DFT results

[HSE06] Sr2Ag2ZrSe2S3 (C2/m): energy of mixing from Sr2Ag2ZrS5 and Sr2Ag2ZrSe5 in the C2/m structure = 10.21 meV/atom
[OFR2] Sr2Ag2ZrSe3S2 (C2/m) (remark: doubtful: it includes the strain energy of another functional's geometry): energy of mixing from Sr2Ag2ZrS5 and Sr2Ag2ZrSe5 in the C2/m structure = 6.027 meV/atom